Calculations on the (100) surface of HfMoO5 (Pmn21) (9.6 Å film) with PBEsol yield a γ_surf of 0.3 J/m².
Calculations on a zinc blende gallium mononitride(110) slab (9.7 Å film) with LDA (remark: doubtful: it includes the strain energy of another functional's geometry) yield a γ_surf of 2.1 J/m².